{"compound": "Mn2VSbO6", "space_group": "P21/c", "system": "at 600 K", "method": "r²SCAN+U", "intragrain lattice thermal conductivity along a for a grain size of 100 nm [W m⁻¹ K⁻¹]": 2.4, "lattice thermal conductivity along the b axis within a single 100 nm grain [W m⁻¹ K⁻¹]": 2.4, "c-axis lattice thermal conductivity of a single 100 nm grain [W m⁻¹ K⁻¹]": 2.2}
{"compound": "monoclinic Ag2HgSnSe2S2", "space_group": "C2, No. 5", "system": "electrons", "method": "HSE06+SOC", "S at carrier concentration 1e+18 cm⁻³ and T = 600 K [uV/K]": -309, "S at carrier concentration 1e+19 cm⁻³ and T = 600 K [uV/K]": -138, "S at carrier concentration 1e+20 cm⁻³ and T = 600 K [uV/K]": -47}
{"compound": "Sr2BiAlSe5", "space_group": "Cmc21", "system": "at 300 K", "method": "r²SCAN+rVV10", "median group speed of heat-carrying modes in the direction of best heat conduction [km s⁻¹]": 1.3, "median lifetime of heat-carrying phonons along the direction of highest thermal conductivity [ps]": 6.7}
{"compound": "orthorhombic CsTbCdTe3", "space_group": "Cmcm, No. 63", "system": "absolute temperature 300 K", "method": "r²SCAN+rVV10", "median heat-carrier speed in the least thermally conductive direction [km s⁻¹]": 0.70, "median τ of heat-carrying phonons along the direction of lowest κ [ps]": 15}